At the r2SCAN level, Na2La2Cu(BO3)3 (space group Amm2) shows a computed band gap of 2.5 eV. According to HSE06, AsCaCoO<sub>5</sub> (space group C2/c, #15) has a computed band gap of 3.2 eV.